Simulation summary

LAK on r2SCAN geometries gives an O atom (neighbours Zn at 1.93 Å (which has 4 O), In at 2.09 Å (5 O), In at 2.13 Å (4 O), Zn at 2.35 Å (5 O); 3.63 Å from the defect) at an O vacancy holding one H (charge 0; as H on metal; the missing O was bonded to 2 In and 1 Zn; nearest metals In at 2.3 Å, Zn at 2.5 Å, Zn at 2.6 Å, In at 2.7 Å and In at 2.8 Å) in non-crystalline In-Zn oxide of metal composition In:Zn = 1:5 (remark: a learned potential made the glass; the structure isn't a minimum in HSE06; this form is never the stable one in HSE06) a s-orbital spin population in the atom's PAW sphere of 0.005 electrons and a p-orbital spin population in the atom's PAW sphere of 0.051 electrons.
r²SCAN gives an O atom (neighbours In at 2.09 Å (which has 5 O), In at 2.12 Å (5 O), In at 2.14 Å (6 O); 2.78 Å from the defect) at an O vacancy holding two H (charge +1; as H2; the missing O was bonded to 3 Ga; nearest metals Ga at 1.8 Å, Ga at 2.2 Å, Ga at 2.3 Å, Ga at 3.3 Å and In at 3.4 Å) in non-crystalline In-Ga oxide of metal composition In:Ga = 1:1 (remark: a learned potential made the glass; it may ionize in a larger cell; this form is never the stable one in HSE06) a s-orbital spin population in the atom's PAW sphere of 0.006 electrons and a p-orbital spin population in the atom's PAW sphere of 0.027 electrons.
HSE06 on r2SCAN geometries predicts that a Zn atom (neighbours O at 1.95, 1.99, 2.00 and 2.05 Å; H at 1.69 Å; nearest metal Zn at 2.96 Å; 1.69 Å from the defect) at interstitial H (charge 0; as H on metal; nearest metals Zn at 1.7 Å, In at 2.0 Å, Zn at 3.1 Å, In at 3.2 Å and Ga at 3.3 Å) in amorphous In-Ga-Zn-O (In:Ga:Zn = 2:1:2) (remark: a learned potential made the glass; the structure isn't a minimum in HSE06; this form is never the stable one in HSE06) has a s-orbital spin population in the atom's PAW sphere of -0.014 electrons, a p-orbital spin population in the atom's PAW sphere of -0.013 electrons and a d-orbital spin population in the atom's PAW sphere of 0.099 electrons.
HSE06 on r2SCAN geometries predicts that an O atom (neighbours Ga at 1.93 Å (which has 4 O), Ga at 1.99 Å (5 O), Zn at 2.11 Å (5 O), In at 2.17 Å (3 O); 3.02 Å from the defect) at an O vacancy holding one H (charge 0; as H on metal; the missing O was bonded to 1 In and 3 Zn; nearest metals In at 1.6 Å, Zn at 2.2 Å, Zn at 2.3 Å, Zn at 3.0 Å and In at 3.2 Å) in a-InGaZnO4 (remark: a learned potential made the glass; it may ionize in a larger cell; this form is never the stable one in HSE06) has a s-orbital spin population in the atom's PAW sphere of 0.005 electrons and a p-orbital spin population in the atom's PAW sphere of 0.041 electrons.
r²SCAN predicts that an In atom (neighbours O at 2.04, 2.09 and 2.19 Å; nearest metal In at 3.19 Å; 2.46 Å from the defect) with the most spin in its sphere at an O vacancy holding one H (charge 0; as H on metal; the missing O was bonded to 3 In; nearest metals In at 2.1 Å, In at 2.5 Å, In at 2.5 Å, In at 3.3 Å and In at 3.6 Å) in a-In2O3 (remark: a learned potential made the glass; it may ionize in a larger cell; this form is never the stable one in HSE06) has a s-orbital spin population in the atom's PAW sphere of 0.159 electrons, a p-orbital spin population in the atom's PAW sphere of 0.099 electrons and a d-orbital spin population in the atom's PAW sphere of -0.004 electrons.
LAK on r2SCAN geometries gives an In atom (neighbours O at 2.03, 2.14, 2.18, 2.23, 2.26 and 2.55 Å; nearest metal Ga at 2.86 Å; 4.3 Å from the defect) at an O vacancy (charge +1; the missing O was bonded to 2 Ga and 1 Zn; nearest metals Ga at 1.5 Å, Ga at 1.8 Å, Zn at 2.0 Å, In at 3.2 Å and Zn at 3.2 Å) in amorphous In-Ga-Zn-O (In:Ga:Zn = 1:1:2) (remark: a learned potential made the glass; the structure isn't a minimum in HSE06; this form is never the stable one in HSE06) a s-orbital spin population in the atom's PAW sphere of 0.002 electrons, a p-orbital spin population in the atom's PAW sphere of 0.000 electrons and a d-orbital spin population in the atom's PAW sphere of 0.001 electrons.
r²SCAN predicts that a Ga atom (neighbours O at 1.81, 1.83 and 1.88 Å; nearest metal Zn at 2.96 Å; 2.09 Å from the defect) with the most spin in its sphere at interstitial H (charge 0; as a hydroxyl; nearest metals Ga at 2.1 Å, Ga at 2.4 Å, Zn at 2.4 Å, Ga at 2.6 Å and Ga at 3.3 Å) in amorphous In-Ga-Zn-O (In:Ga:Zn = 1:4:1) (remark: a learned potential made the glass; it may ionize in a larger cell; this form is never the stable one in HSE06) has a s-orbital spin population in the atom's PAW sphere of 0.105 electrons, a p-orbital spin population in the atom's PAW sphere of 0.109 electrons and a d-orbital spin population in the atom's PAW sphere of 0.013 electrons.
LAK on r2SCAN geometries gives an In atom (neighbours O at 2.14, 2.17, 2.17, 2.21 and 2.26 Å; nearest metal Zn at 3.14 Å; 2.0 Å from the defect) with the most spin in its sphere at an O vacancy (charge +1; the missing O was bonded to 2 In and 2 Zn; nearest metals In at 2.0 Å, Zn at 2.4 Å, In at 2.5 Å, Zn at 2.7 Å and Zn at 2.8 Å) in non-crystalline In-Zn oxide of metal composition In:Zn = 1:3 (remark: a learned potential made the glass; it may ionize in a larger cell; this form is never the stable one in HSE06) a s-orbital spin population in the atom's PAW sphere of 0.069 electrons, a p-orbital spin population in the atom's PAW sphere of 0.054 electrons and a d-orbital spin population in the atom's PAW sphere of 0.007 electrons.
LAK on r2SCAN geometries gives an O atom (neighbours Zn at 1.93 Å (which has 3 O), Zn at 1.97 Å (4 O), Zn at 2.02 Å (4 O), Zn at 2.16 Å (4 O); 5.0 Å from the defect) at an O vacancy holding one H (charge 0; as H on metal; the missing O was bonded to 1 Ga and 3 Zn; nearest metals Ga at 1.8 Å, Zn at 2.0 Å, Zn at 2.0 Å, Zn at 2.6 Å and In at 3.3 Å) in amorphous In-Ga-Zn oxide (In:Ga:Zn = 1:3:6) (remark: a learned potential made the glass; this form is never the stable one in HSE06) a s-orbital spin population in the atom's PAW sphere of 0.007 electrons and a p-orbital spin population in the atom's PAW sphere of 0.064 electrons.
HSE06 on r2SCAN geometries predicts that a Ga atom (neighbours O at 1.85, 1.85, 1.85 and 1.87 Å; nearest metal Ga at 2.73 Å; 4.3 Å from the defect) at an O vacancy (charge +1; the missing O was bonded to 1 Ga and 3 Zn; nearest metals Ga at 2.0 Å, Zn at 2.2 Å, Zn at 2.3 Å, Zn at 2.7 Å and Zn at 3.3 Å) in amorphous Ga-Zn oxide (Ga:Zn = 1:2) (remark: a learned potential made the glass; this form is never the stable one in HSE06) has a s-orbital spin population in the atom's PAW sphere of 0.003 electrons, a p-orbital spin population in the atom's PAW sphere of -0.001 electrons and a d-orbital spin population in the atom's PAW sphere of 0.002 electrons.
LAK on r2SCAN geometries predicts that an In atom (neighbours O at 2.04, 2.11, 2.13 and 2.13 Å; H at 1.86 Å; nearest metal In at 3.27 Å; 1.86 Å from the defect) at interstitial H (charge 0; as H on metal; nearest metals In at 1.9 Å, Ga at 2.5 Å, In at 3.0 Å, Zn at 3.2 Å and In at 3.3 Å) in amorphous In-Ga-Zn-O (In:Ga:Zn = 2:1:1) (remark: a learned potential made the glass; the structure isn't a minimum in HSE06; this form is never the stable one in HSE06) has a s-orbital spin population in the atom's PAW sphere of -0.018 electrons, a p-orbital spin population in the atom's PAW sphere of -0.002 electrons and a d-orbital spin population in the atom's PAW sphere of 0.035 electrons.
LAK on r2SCAN geometries predicts that an In atom (neighbours O at 2.06, 2.08, 2.11 and 2.22 Å; H at 2.09 Å; nearest metal Zn at 3.06 Å; 2.09 Å from the defect) at interstitial H (charge 0; as H on metal; nearest metals Zn at 1.8 Å, Zn at 1.8 Å, In at 2.1 Å, Zn at 2.9 Å and In at 3.5 Å) in amorphous In-Ga-Zn oxide (In:Ga:Zn = 5:1:6) (remark: a learned potential made the glass; the structure isn't a minimum in HSE06; this form is never the stable one in HSE06) has a s-orbital spin population in the atom's PAW sphere of -0.004 electrons, a p-orbital spin population in the atom's PAW sphere of -0.002 electrons and a d-orbital spin population in the atom's PAW sphere of 0.009 electrons.
LAK on r2SCAN geometries gives an O atom (neighbours Zn at 2.04 Å (which has 5 O), Zn at 2.05 Å (5 O), In at 2.12 Å (3 O), In at 2.20 Å (6 O); 2.85 Å from the defect) at an O vacancy holding one H (charge 0; as H on metal; the missing O was bonded to 3 In; nearest metals In at 2.0 Å, In at 2.2 Å, In at 2.4 Å, Zn at 3.4 Å and Zn at 3.5 Å) in amorphous In-Ga-Zn oxide (In:Ga:Zn = 3:1:2) (remark: a learned potential made the glass; it may ionize in a larger cell; this form is never the stable one in HSE06) a s-orbital spin population in the atom's PAW sphere of 0.005 electrons and a p-orbital spin population in the atom's PAW sphere of 0.045 electrons.
LAK on r2SCAN geometries predicts that an O atom (neighbours Ga at 1.83 Å (which has 4 O), Ga at 1.88 Å (3 O), Ga at 1.90 Å (4 O); 3.08 Å from the defect) at an O vacancy holding one H (charge 0; as H on metal; the missing O was bonded to 3 Ga; nearest metals Ga at 1.9 Å, Ga at 1.9 Å, Ga at 2.0 Å, Ga at 3.3 Å and Ga at 3.3 Å) in amorphous In-Ga-Zn-O (In:Ga:Zn = 1:3:2) (remark: a learned potential made the glass; it may ionize in a larger cell; this form is never the stable one in HSE06) has a s-orbital spin population in the atom's PAW sphere of 0.009 electrons and a p-orbital spin population in the atom's PAW sphere of 0.040 electrons.
HSE06 on r2SCAN geometries gives an In atom (neighbours O at 2.11, 2.19, 2.22, 2.23, 2.24 and 2.35 Å; nearest metal Ga at 3.00 Å; 6.24 Å from the defect) at an O vacancy holding one H (charge 0; as H on metal; the missing O was bonded to 3 In and 1 Zn; nearest metals In at 2.0 Å, In at 2.1 Å, Zn at 2.4 Å, Zn at 3.2 Å and Zn at 3.2 Å) in amorphous In-Ga-Zn-O (In:Ga:Zn = 2:1:3) (remark: a learned potential made the glass; it may ionize in a larger cell; this form is never the stable one in HSE06) a s-orbital spin population in the atom's PAW sphere of 0.002 electrons, a p-orbital spin population in the atom's PAW sphere of 0.000 electrons and a d-orbital spin population in the atom's PAW sphere of 0.000 electrons.
HSE06 on r2SCAN geometries predicts that a Ga atom (neighbours O at 1.83, 1.84 and 1.91 Å; nearest metal Zn at 3.12 Å; 1.85 Å from the defect) with the most spin in its sphere at an O vacancy (charge +1; the missing O was bonded to 2 Ga and 1 Zn; nearest metals Ga at 1.8 Å, Zn at 2.0 Å, In at 2.5 Å, Ga at 3.0 Å and Zn at 3.2 Å) in amorphous In-Ga-Zn oxide (In:Ga:Zn = 2:3:1) (remark: a learned potential made the glass; it may ionize in a larger cell; this form is never the stable one in HSE06) has a s-orbital spin population in the atom's PAW sphere of 0.112 electrons, a p-orbital spin population in the atom's PAW sphere of 0.096 electrons and a d-orbital spin population in the atom's PAW sphere of 0.009 electrons.